NaLa2IrO6 in P21/c | r²SCAN | decomposition energy per O2 released 3.40 eV per molecule | mass loss as O2 in the first decomposition step 4.5 %
Sc2BiS in R-3m | r²SCAN | incompressibility 80 GPa